Computed values

Crystal  Space group  Theory  First moment of the normalized strontium partial phonon density of states [cm-1]  First moment of the normalized scandium partial phonon density of states [cm-1]  First moment of the normalized chromium partial phonon density of states [cm-1]  First moment of the normalized oxygen partial phonon density of states [cm-1]
Sr₃ScCrO₆  R3̄c  r2SCAN+U  150  300  327  392